Simulation summary

Q: What does PET-OMat-S (machine-learned potential) give for GaAl5P5As (Cm)?
A: The B0 is 79 GPa.

Q: What does PET-OMAD-S (machine-learned potential) give for Ga3ZnSr2 (Pmm2)?
A: The B0 is 41 GPa.

Q: What does SevenNet-0 (machine-learned potential) give for Rb2CsAsF6 (R3)?
A: The B0 is 25 GPa.

Task: estimate the PET-OMat-S (machine-learned potential) result for ZrLi2K2Se4 (C2/m).
Answer: B0 30 GPa

Task: estimate the HSE result for InScYMg (F-43m).
Answer: B0 60 GPa

Task: estimate the PET-OMAD-S (machine-learned potential) result for IrRu5W2 (Amm2).
Answer: B0 318 GPa

Task: estimate the GGA-PBEsol result for NaCa2AsO (P4/mmm).
Answer: B0 62 GPa

Q: What does r²SCAN give for TaNbTi (Imma)?
A: The B0 is 163 GPa.